Computed values

r²SCAN+U predicts that Cu$_2$CaTl$_3$F$_9$ (C2) has a formation energy per atom of -2.4 eV atom⁻¹. r²SCAN+U+rVV10 predicts that VIn$_2$TlCl$_6$ (P2$_1$/c) has a per-atom electron population of the occupied V(3d) states of 3.4, a vanadium 3d band centre (filled states only, valence band top at zero) of -2.33 eV, a per-atom electron population of the occupied Cl(3p) states of 5.4 and a chlorine 3p band centre (filled states only, valence band top at zero) of -3.14 eV. DFT (r2SCAN) gives Tl2PbSnF6 (P1) a volume of 20 Å^3/atom. DFT (r2SCAN) predicts that CaHf$_4$P$_6$O$_{24}$ (R$\bar{3}$) has an average partial charge on calcium by Bader partitioning of 1.71 e, an average partial charge on hafnium by Bader partitioning of 2.85 e, an average partial charge on phosphorus by Bader partitioning of 3.92 e and an average partial charge on oxygen by Bader partitioning of -1.53 e. DFT (r2SCAN) predicts that InMg$_5$Sr$_6$ (Cmmm) has a Sr–In nearest-neighbor distance of 3.54 Å and a Sr–Mg nearest-neighbor distance of 3.57 Å. DFT (r2SCAN) predicts that AgNi$_2$Sr$_6$ (Immm) has a shortest Ni–Ni bond length of 2.27 Å, a Sr–Ni nearest-neighbor distance of 3.03 Å and a Sr–Ag nearest-neighbor distance of 3.17 Å. DFT (r2SCAN) gives In$_5$TlS$_7$ (P2$_1$/m) a per-atom electron population of the occupied Tl(6s) states of 1.9, a thallium 6s band centre (filled states only, valence band top at zero) of -4.22 eV, a per-atom electron population of the occupied Tl(6p) states of 0.9, a per-atom electron population of the occupied In(5s) states of 1.0, an indium 5s band centre (filled states only, valence band top at zero) of -5.91 eV and a per-atom electron population of the occupied In(5p) states of 1.5. DFT (r2SCAN) predicts that Ga$_3$Cu$_2$La$_2$ (Cmcm) has an interband ε$_2$ at 0.5 eV of 73, an interband ε$_2$ at 0.75 eV of 47, an interband ε$_2$ at 1 eV of 25, an interband ε$_2$ at 1.25 eV of 23, an interband ε$_2$ at 1.5 eV of 23 and an interband ε$_2$ at 2 eV of 18. r²SCAN+rVV10 gives Yb$_2$CaSbBr$_3$ (P4/mmm) an EFG tensor eigenvalue V$_{zz}$ for Ca of -4.53 ×10²¹ V/m², an EFG asymmetry parameter η at the Ca site of 0.00, a Ca quadrupolar coupling magnitude of 4.47 MHz, a highest nuclear quadrupole resonance frequency of calcium of 0.958 MHz, an EFG tensor eigenvalue V$_{zz}$ for Sb of -0.005 ×10²¹ V/m² and an EFG asymmetry parameter η at the Sb site of 0.00. DFT (r2SCAN) predicts that AgHgAlF6 (P-31c) has a calculated band gap of 1.4 eV. r²SCAN+rVV10 predicts that Ba$_6$Te$_5$Se (C2/m) has a ratio of bulk to shear moduli (K/G) of 1.73, a compressional wave velocity of 3.41 km/s, a shear wave velocity of 1.95 km/s, a Debye sound velocity v$_D$ of 2.17 km/s, a Debye temperature θ$_D$ of 186 K and a minimum lattice thermal conductivity of 0.34 W/m·K. DFT (r2SCAN) gives Pd$_6$CrMo (P4/mmm) an EFG tensor eigenvalue V$_{zz}$ for Cr of -1.18 ×10²¹ V/m², an EFG asymmetry parameter η at the Cr site of 0.00, a Cr quadrupolar coupling magnitude of 4.26 MHz and a highest nuclear quadrupole resonance frequency of chromium of 2.13 MHz.